Calculated properties

intermetallic FePt2(001) (I4_1/amd, tetragonal), slab thickness = 5.7 Å
functional: HISS
remark: doubtful
spin polarisation of the electronic states near the Fermi level: -43.74 %

intermetallic La2PtCu3Al4 (P-4m2, tetragonal), Tl_Al (site 2 of 3), 1 out of 16
functional: LDA
remark: doubtful: it includes the strain energy of another functional's geometry
substitution energy: 0.66 eV